Simulation summary

We ran r2SCAN meta-GGA on the V_C-H complex near the interface of SiO2 on polar 4H-SiC faces (3.8 Å into the 4H-SiC from interface 1, the Si face, (0001), of 4H-SiC against SiO2) (remark: one site in one model; the passivant doesn't stay bonded at the defect; not checked against measurements) and found that its binding energy (positive if bound) relative to interstitial H 7.0 Å into the 4H-SiC (Fermi level at the CBM of 4H-SiC) is 1.20 eV.